Compound; System; Functional; Remark; Result
thermal ALD of RuAl on Al-terminated RuAl(100) from Ru(acac)2(CO)2, then AlH(CH3)2; doses: 10 Pa for 2 s then 100 Pa for 10 s, with 5 s purges, acac: acetylacetonate; a mean-field microkinetic model on rev-vdW-DF2 (worse than guessing on published processes); "this model missed its lab check; the model has no sink for the precursor's carbon, so any that stays limits growth; some by-products' volatility is assumed; no growth of RuAl, with solid Al2O3 favoured; that may be false, as this functional puts deposition too far uphill; not yet steady"; "net GPC (Al, 200 °C) 0.045 atoms/nm²; net GPC (Ru, 200 °C) 0.00 atoms/nm²"
CoAl growth by thermal ALD from Co(C5H5)(CO)2 and then Al(C2H5)3 on CoAl(110) with Al/Co termination; doses: 10 Pa for 2 s then 100 Pa for 10 s, with 5 s purges; a mean-field microkinetic model on optB88-vdW//rev-vdW-DF2 (worse than guessing on published processes); "this model missed its lab check; the model has no sink for the precursor's carbon, so any that stays limits growth; no growth of CoAl, with solid C favoured; that may be false, as this functional puts deposition too far uphill; not yet steady"; "net GPC (Al, 100 °C) 0.00 atoms/nm²; net GPC (Co, 100 °C) 0.0063 atoms/nm²"
thermal ALD of Al3Ti on Al-terminated Al3Ti(110) from Ti(CH3CH(CH3)O)4, then AlH(CH3)2; doses: 10 Pa for 2 s then 100 Pa for 10 s, with 5 s purges; a mean-field microkinetic model on rev-vdW-DF2 (worse than guessing on published processes); "this model missed its lab check; the model has no sink for the precursor's carbon, so any that stays limits growth; saturation is unsure, as dense layers rebuild the surface; the cycles deposit an excess of the co-reactant's metal, with solid Al2O3 favoured; the co-reactant alone keeps depositing its own metal"; "net GPC (Al, 100 °C) 17 atoms/nm²; net GPC (Ti, 100 °C) 0.042 atoms/nm²; net GPC (Al, 200 °C) 14000 atoms/nm²; net GPC (Ti, 200 °C) 0.031 atoms/nm²; net GPC (Al, 300 °C) 490000 atoms/nm²; net GPC (Ti, 300 °C) 0.00 atoms/nm²"